Crystal  Space group  Method  Formation energy [eV per atom]
TcRu₂Si₂  I4mm  r2SCAN  -0.5
CsRb₂Ag₃Sb₂  R3m  r2SCAN  -0.4